[DFT (r2SCAN)] V₂PtGe (#123): total magnetic moment per atom = 0.00 μB per atom